DFT results

| compound | system | functional | remark | core-level C 1s binding energy (from the vacuum level of the adsorbate-free surface, calibrated to one measured line) [eV] |
|---|---|---|---|---|
| fluorinated monoclinic HfO2(-111), with 18.3 F per nm² | C atom (bonded to O and Co; C-O 1.17 Å, C-Co 1.72 Å) of intact adsorbed dicobalt hexacarbonyl tert-butylacetylene, coverage 0.76 per nm² | r2SCAN ΔSCF on r2SCAN+rVV10 geometries | its lab check passed, but had no case like this; the surface is metastable, as it has a lower form; a bond of the surface opens; less sure, as electrons probably drifted into a level that the hole pulls down | 293.27 |